First-principles data

Calculations on GeSi4C5 [I-4] (on the lattice of SnSi4C5) with DFT-PBEsol yield a lowest Γ-point phonon frequency excluding acoustic modes (imaginary reported as negative) of 266.2 1/cm, an orientationally averaged electronic relative permittivity ε_r,∞ of 7.504 and a n_avg (long-wavelength limit, mean over directions) of 2.739.

With DFT-PBEsol, we obtain for a 2D sheet of GeBi2Te4 (-1% in-plane biaxial strain) a lowest Γ-point phonon frequency excluding acoustic modes (imaginary reported as negative) of 31.92 1/cm.

With DFT-PBEsol, we obtain for TiV2N3 [I4/mmm, No. 139] a lowest Γ-point phonon frequency excluding acoustic modes (imaginary reported as negative) of 131.2 1/cm.

With DFT-PBE, we obtain for ordered In0.25Ga0.75Sb [R3m, No. 160] (same cell size and shape as InAl3Sb4) a lowest Γ-point phonon frequency excluding acoustic modes (imaginary reported as negative) of 30.66 1/cm.

With PBE+D3(BJ), we obtain for MoSeTe [P6_3mc, No. 186] (-1.6% (0001) biaxial strain) a lowest Γ-point phonon frequency excluding acoustic modes (imaginary reported as negative) of 32.32 1/cm.

Calculations on ordered Sc0.75In0.25N [Pm-3m, No. 221] (under an applied pressure of 20 GPa) with MACE-MPA-0 (machine-learned potential) yield a lowest Γ-point phonon frequency excluding acoustic modes (imaginary reported as negative) of 173.2 1/cm.

With MACE-MPA-0 (machine-learned potential), we obtain for Li2ZrMoO6 [R3, No. 146] a lowest Γ-point phonon frequency excluding acoustic modes (imaginary reported as negative) of 133.3 1/cm.

With DFT-PBE, we obtain for BaFe2HfO6 [R3, No. 146] a lowest Γ-point phonon frequency excluding acoustic modes (imaginary reported as negative) of 111.3 1/cm.

With DFT-PBEsol, we obtain for ordered Hf0.5Zr0.5Se2 [P-4m2, No. 115] (remark: doubtful) a lowest Γ-point phonon frequency excluding acoustic modes (imaginary reported as negative) of -62.73 1/cm.

With DFT-PBE, we obtain for ReO3-type WO3 (biaxially strained by +1% in the (001) plane, cell otherwise fixed) a lowest Γ-point phonon frequency excluding acoustic modes (imaginary reported as negative) of -324.6 1/cm.

In experiments on unstrained NaBr (Fm-3m), the refractive index is 1.642 (at 589 nm). In experiments on unstrained NaBr (NaCl structure, Fm-3m), the electronic permittivity is 2.62 (square of refractive index). Calculations on rock-salt NaBr [Fm-3m] (+1% uniaxial strain along [001]) with PBEsol+D3(BJ) yield a lowest Γ-point phonon frequency excluding acoustic modes (imaginary reported as negative) of 145.6 1/cm, an orientationally averaged electronic relative permittivity ε_r,∞ of 3.002, a n_avg (long-wavelength limit, mean over directions) of 1.732 and an extraordinary minus ordinary refractive index of 0.000.

Calculations on ordered In0.5Al0.5As0.5Sb0.5 [Pm, No. 6] with SevenNet-0 (machine-learned potential) yield a lowest Γ-point phonon frequency excluding acoustic modes (imaginary reported as negative) of 46.07 1/cm.

With DFT-PBEsol, we obtain for InLiO [P4/mmm] (+1.5% biaxial strain in the (001) plane) a lowest Γ-point phonon frequency excluding acoustic modes (imaginary reported as negative) of 69.54 1/cm.

With SevenNet-l3i5 (machine-learned potential), we obtain for HfGeO4 [P-4m2, No. 115] (same cell size and shape as HfSnO4) a lowest Γ-point phonon frequency excluding acoustic modes (imaginary reported as negative) of -70.52 1/cm.

Calculations on zinc-blende GaN [F-43m, No. 216] (+1.6% [001] uniaxial strain) with DFT (LDA) yield a lowest Γ-point phonon frequency excluding acoustic modes (imaginary reported as negative) of 546.1 1/cm.

Calculations on LaGeAs [I-4m2, No. 119] with MACE-MPA-0 (machine-learned potential) yield a lowest Γ-point phonon frequency excluding acoustic modes (imaginary reported as negative) of 35.87 1/cm.

Calculations on ScAs2S4I [P4/mmm, No. 123] with PET-MAD-S 1.6 (machine-learned potential) yield a lowest Γ-point phonon frequency excluding acoustic modes (imaginary reported as negative) of -42.63 1/cm.

With DFT (r2SCAN), we obtain for ordered Al1.5Ga0.5O3 [Cm, No. 8] (-1.5% (010) biaxial strain) a lowest Γ-point phonon frequency excluding acoustic modes (imaginary reported as negative) of 164.2 1/cm.

Calculations on Ag9In2Bi [P2/m, No. 10] with MACE-MPA-0 (machine-learned potential) (remark: doubtful) yield a lowest Γ-point phonon frequency excluding acoustic modes (imaginary reported as negative) of 34.61 1/cm.

Calculations on MoRu [P4/mmm] (on the lattice of MoCu) with DFT-PBEsol yield a lowest Γ-point phonon frequency excluding acoustic modes (imaginary reported as negative) of 168.9 1/cm.

With DFT-PBEsol, we obtain for AgCuSe [Cmcm, No. 63] a lowest Γ-point phonon frequency excluding acoustic modes (imaginary reported as negative) of 24.35 1/cm.

Calculations on Na3BiO4 [Cmmm, No. 65] (-1.6% (001) biaxial strain) with PET-OMat-S (machine-learned potential) yield a lowest Γ-point phonon frequency excluding acoustic modes (imaginary reported as negative) of 69.30 1/cm.

Calculations on FeTeSe [Pmn2_1, No. 31] (+1.5% [010] uniaxial strain) with PET-OMat-S (machine-learned potential) yield a lowest Γ-point phonon frequency excluding acoustic modes (imaginary reported as negative) of 112.7 1/cm.

Calculations on L12 PtNi3 [Pm-3m] (at 8 GPa) with MEAM (force field) yield a lowest Γ-point phonon frequency excluding acoustic modes (imaginary reported as negative) of 171.0 1/cm.